Calculated properties

Task: estimate the LDA result for the (010) PtPdSi2 surface (No. 11) (7.1 Å thick film).
Answer: surface energy 1.8 J/m²